First-principles data

Calculations on Ga substituting for Al near the interface of Al<sub>2</sub>O<sub>3</sub> with the cation-terminated In<sub>0.5</sub>Ga<sub>0.5</sub>As(001) surface (3.3 Å into the amorphous Al2O3 from interface 2, the lower cation-terminated (001) face of In0.5Ga0.5As against Al2O3, at a site bonded to 5 O) with HISS (remark: one site in one model; shallow levels aren't counted; includes a wider rearrangement of the stack) yield an equilibrium defect charge state across the full band gap of In<sub>0.5</sub>Ga<sub>0.5</sub>As of 0.00 e.